First-principles data

r2SCAN meta-GGA run on an N vacancy near the interface of Si2N2O on Si(001), 1.4 Å into the amorphous Si2N2O from interface 1, total charge +2, reaction: H in the N vacancy → the vacancy + H on a nearby anion (remark: one path at one site in one model; the products have a lower arrangement; only H's modes are counted; not checked against measurements) finished: zero-point vibrational energy (ZPVE) correction to the forward barrier height, with H = -0.071 eV, ZPE(TS) − ZPE(initial state), D isotope = -0.050 eV, zero-point vibrational energy correction to the reverse activation barrier, ordinary hydrogen (¹H) = -0.177 eV, change in reverse barrier height due to zero-point energy, D case = -0.125 eV, reaction-energy shift from zero-point motion for ¹H = 0.106 eV, ZPE correction to the reaction energy (D) = 0.075 eV
rev-vdW-DF2 run on otherwise hydrogen-terminated Si(110) surface, band of the symmetric As-H stretch of AsH2 bonded to Si (mixed with the Si-H stretch of SiH bonded to three Si; one mode per cell) at the reacting site after the step AsH3(g) → AsH2* + H* (at two bonded surface atoms (bare Si and bare Si)), cell area 1.3 nm² (remark: not checked against measurements; the product may have lower forms) finished: IR intensity per cell with the field normal to the surface = 0.0 km/mol